DFT results

Crystal; System; Theory; Remark; Result
amorphous HfO2 with 6.7 OH per nm²; "HfCl4 adsorbed on a full inhibitor layer of dichlorodimethylsilane (bound by SiMe2Cl2 + H* → SiC2H6Cl* + HCl; 3.3 per nm²), 1.19 nm² cell, gas at 10 Pa"; transition-state theory on HSE06-D3(BJ)//r²SCAN+rVV10; "not checked against measurements; one patch of a glass that a learned potential made; with estimated vibrations"; log₁₀ of the equilibrium fractional surface coverage of the undissociated molecule at 250 °C, reactions excluded -5.8
TiN(100) (clean surface); "reaction [C3H3N2]* + Ru(tmm)(CO)3 → [C3H3N2]Ru(tmm)(CO)2* + CO (Ru(tmm)(CO)3 = tricarbonyl(trimethylenemethane)ruthenium) at a full inhibitor layer of imidazole (bound by imidazole → C3H3N2* + ½ H2; 3.9 per nm²), less one molecule per cell,, slab cell with a surface area of 1.78 nm²"; optB88-vdW//r²SCAN+rVV10; not checked against measurements; "reaction energy to the adsorbed products, relative to the separated reactants -0.66 eV; energy of the separated products relative to the separated reactants -0.75 eV"